Calculations on Ge₄SnSiN₈ in P1 with LDA (remark: doubtful) yield a hole effective mass mh* harmonically averaged over directions of 1.387 m_0.
With PBEsol, we obtain for the (100) surface of Mg₃SSe₂ in I-4m2 (4.1 Å thick) a computed minimum direct energy gap of 3.148 eV.
With PBEsol, we obtain for substitutional Nb on the Mo site in 2H-molybdenum disulfide (1 out of 8) (remark: doubtful: it includes the strain energy of another functional's geometry) a ΔE_sub of -0.48 eV.
With PBEsol, we obtain for a neutral Sb vacancy (site 1 of 6) in Ga₃AlSb₄ in Cm (32-atom supercell, referenced to the pure elements) a formation enthalpy of 2.70 eV.
Calculations on WNbV₂O₈ in Pmmm with PBE yield a magnetic moment per atom of 0.30 μB per atom.
With PBEsol, we obtain for Pt₃PdGeSi₃ in Pm a lattice parameter a of 5.601 Å, a b of 3.608 Å and a c-axis length of 5.987 Å.
Calculations on the (010) surface of SrZn₂Si₂ in Imm2 (6.6 Å thick) with PBE (remark: doubtful) yield a near-Fermi-level density of states (DOS, window half-width ≈ 0.2 eV) of 0.480 states/eV per atom.
Calculations on neutral interstitial C in Al₇Mo in Pm-3 (calculated in a cell of 32 atoms) with optB86b-vdW yield a near-Fermi-level density of states (DOS, window half-width ≈ 0.4 eV) of 0.256 states/eV per atom.
With r²SCAN, we obtain for the (010) surface of WMoO₄ in Cmmm (3.5 Å thick) a near-Fermi-level density of states (DOS, window half-width ≈ 0.2 eV) of 0.772 states/eV per atom.
With PBEsol, we obtain for substitutional Mn on the Cu site in AlCu in P6₃/mmc (1 out of 18) a ΔE_sub of -0.21 eV.
Calculations on the (100) surface of Ge5Si in Imm2 (4.0 Å film, hydrogen-capped) with HSE06 yield a computed minimum direct energy gap of 2.891 eV.
Calculations on the (111) surface of vacancy-ordered double perovskite Rb2SnBr6 in Fm-3m (18.4 Å film) with WC yield a computed E_gap of 1.32 eV.